DFT results

| Formula | Symmetry | Theory | Volume [Å³/atom] |
|---|---|---|---|
| Nb2Ru5Ir | Pbam | r²SCAN | 15 |